Simulation summary

PtPd2Al (P4/mmm); GGA-PBEsol (remark: without LO-TO splitting); ω_max(Γ) 240 cm⁻¹